Computed values

DFT-HSE06 gives a (100) slab of tetragonal FeRhNi2 in I4/mmm (film thickness 3.6 Å) a density of states within about 0.2 eV of the Fermi energy of 0.339 states/eV per atom, a degree of spin polarisation around E_F of -35.66 % and a maximum site-projected spin moment of 3.503 Bohr magnetons.

DFT (LDA) gives a (110) slab of tetragonal Sc3AgIn2 in P4/mmm (film thickness 4.7 Å) a density of states within about 0.2 eV of the Fermi energy of 1.369 states/eV per atom.

EV93 predicts that Sc2Ir3Zn in P-3m1 has a density of states within about 0.2 eV of the Fermi energy of 0.319 states/eV per atom.

DFT-r2SCAN predicts that a (110) slab of cubic RuRhAlSi in F-43m (film thickness 8.3 Å) has a density of states within about 0.2 eV of the Fermi energy of 0.390 states/eV per atom.

DFT-r2SCAN gives hexagonal Mo2CSi in P-6m2 a density of states within about 0.2 eV of the Fermi energy of 0.369 states/eV per atom and a mean magnitude of the group velocity on the Fermi surface of 4.361 10⁵ m/s.

vdW-DF-C09 predicts that a (100) slab of Y2Ni2Sn (about 7 Å thick, orientation given in the ordered crystal's axes, with platinum in place of the outermost nickel) has a density of states within about 0.2 eV of the Fermi energy of 0.599 states/eV per atom.

EV93 gives a (100) slab of orthorhombic CaZnAl in Imm2 (film thickness 6.8 Å) a density of states within about 0.2 eV of the Fermi energy of 0.650 states/eV per atom.

DFT-HSE06 gives a (110) slab of tetragonal Ir4CoAl5 in P4/mmm (film thickness 8.4 Å) a density of states within about 0.2 eV of the Fermi energy of 0.289 states/eV per atom and a degree of spin polarisation around E_F of 2.43 %.

DFT-HSE06 predicts that tetragonal CoCu3Al5 in I-4m2 has a density of states within about 0.2 eV of the Fermi energy of 0.292 states/eV per atom, a degree of spin polarisation around E_F of -6.64 % and a maximum site-projected spin moment of 1.927 Bohr magnetons.

DFT-PBEsol gives a (10-10) slab of hexagonal Mg3CuAl3Ge2 in P-62m (film thickness 17.4 Å) a density of states within about 0.2 eV of the Fermi energy of 0.255 states/eV per atom.

DFT-HSE06 predicts that TaMo2C in P63/mmc has a density of states within about 0.2 eV of the Fermi energy of 0.570 states/eV per atom.

DFT-r2SCAN predicts that monoclinic CrRh2Te4 in C2/m has a density of states within about 0.2 eV of the Fermi energy of 0.336 states/eV per atom, a degree of spin polarisation around E_F of 62.22 % and a maximum site-projected spin moment of 3.702 Bohr magnetons.